Simulation summary

According to r2SCAN, Ba2NiUO6 (space group Fm-3m) has an atomic volume of 14.5 Å³ per atom.
At the RPA, on RPBE's structures level, the (001) surface of tetragonal magnesium nickel silicide (MgNi₂Si₂) (space group I4/mmm) (sites: 2) shows a RPA adsorption energy of CO of -0.31 eV.
At the r2SCAN level, hexagonal vanadium gallium carbide (V₃GaC₂) (space group P6₃/mmc) shows an elongation of the equilibrium crystal shape of 1.26, a flatness of the Wulff polyhedron of 1, an area fraction of the dominant facet family in the Wulff shape of 44 %, a weighted surface energy of the Wulff shape of 2.25 J/m², a 5 nm particle formation energy of -0.404 eV per atom and an equilibrium crystal shape (ECS) sphericity Ψ of 0.92.
At the r2SCAN+U, at the ground state's structure level, 6H-Ba₃O₉SrTa₂ shows an estimated depth of the Ce³⁺ 5d level below the conduction band edge of 0.66 eV.
At the r2SCAN+rVV10 level, the (101̄0) surface of hexagonal strontium indium arsenide (SrIn₂As₂) (space group P6₃/mmc) shows a work function φ of 3.40 eV.
According to r2SCAN+U, monoclinic potassium chromium vanadium oxide (KCrV₂O₇) (space group P2/c) has an enthalpy of formation of -2.39 eV per atom.
According to r2SCAN+rVV10, monoclinic potassium hafnium bromide (K₂HfBr₆) (space group P2₁/c) has a net magnetization of 0.00 μ_B/atom.
At the the study of a defect (r2SCAN, against HSE06's band edges) level, the iron interstitial (Feᵢ) in chalcopyrite As₂CdGe (space group I4̄2d) shows a ΔH_f of the defect at E_F = E_VBM + E_g/2 in its most favorable growth limit of 1.80 eV and an interstitial formation energy at mid-gap (elemental reference) of 1.72 eV.